Simulation summary

## SnCr3Cu2S8 (R-3m)
DFT-r2SCAN results
fractional change in magnetic moment per fractional change in volume: 0.60
bulk modulus B: 91.2 GPa